First-principles data

## K4Se3S [P3m1]
DFT (LDA) results
remark: doubtful: it includes the strain energy of another functional's geometry
ΔE_mix vs. P63/mmc KS and P63/mmc KSe: 6.222 meV per atom